Calculations on the (001) surface of CsI2Br (space group Pnma) (14.5 Å film) with PBEsol+D3(BJ) yield a CBM depth below vacuum of 3.99 eV.
With PBEsol, we obtain for the InGa₂As₂Sb(010) surface (space group No. 8) (film thickness 10.5 Å) a CBM depth below vacuum of 4.12 eV.